Formula, Symmetry, System, Method, K0 [GPa]
TiZrC₂, P4/mmm, -, MACE-MPA-0 (machine-learned potential), 236
YAlAs₂, P4/mmm, keeping the ScAlAs₂ lattice, PBEsol, 122